DFT results

Na4LiInO4 (sodium lithium indium oxide) (C2); r²SCAN+D3(BJ)-ATM; average high-frequency dielectric constant 3.247; static refractive index n(0) averaged over directions 1.802
Ca2MgS3 (calcium magnesium sulfide) (Immm); r2SCAN meta-GGA; average high-frequency dielectric constant 4.740; static refractive index n(0) averaged over directions 2.177
SrCuTeF (P4/nmm), uniaxial [100] strain of -1.2%; r2SCAN meta-GGA; average high-frequency dielectric constant 6.023; static refractive index n(0) averaged over directions 2.454
intermetallic RbNaAuBi (Ama2); r²SCAN+D3(BJ)-ATM (remark: doubtful); average high-frequency dielectric constant 9.634; static refractive index n(0) averaged over directions 3.104
Gd2S3-type yttrium oxide (Pnma); r²SCAN+D3(BJ)-ATM; average high-frequency dielectric constant 4.393; static refractive index n(0) averaged over directions 2.096; vs measured: Y2O3 (Ia-3): electronic permittivity = 3.7 (square of refractive index), refractive index = 1.92 (at 589 nm)
TlGaCl6 (thallium gallium chloride) (R-3); r²SCAN+D3(BJ)-ATM; average high-frequency dielectric constant 4.779; static refractive index n(0) averaged over directions 2.186
Ba3Sr2N2S2 (Cm); DFT (PBEsol) (remark: doubtful); average high-frequency dielectric constant 6.505; static refractive index n(0) averaged over directions 2.550
RbK2ScCl6 (R-3); DFT (PBEsol); average high-frequency dielectric constant 2.606; static refractive index n(0) averaged over directions 1.614; ne − no 0.022